First-principles data

* Sc$_{2}$InGaO$_{6}$ (scandium indium gallium oxide) (R3), uniaxial [11$\bar{2}$0] strain of +2.4%, laterally clamped: GGA-PBEsol (remark: doubtful) harmonic average of the effective mass of holes over crystal directions 1.443 m_e, strain energy per atom 5.854 meV per atom
* Ca2N (R-3m), on the lattice of Sr2N: LDA near-Fermi-level density of states (DOS, window half-width ≈ 0.2 eV) 0.273 states/eV per atom, Fermi velocity averaged over the Fermi surface 5.205 10⁵ m/s